crystal; space group; system; method; V/N [Å^3/atom]
Ge3Si2C; No. 119; -; SevenNet-l3i5 (machine-learned potential); 18.5
InAl3P4; P3m1; +1% biaxial strain in the (11-20) plane; DFT (PBE); 22.5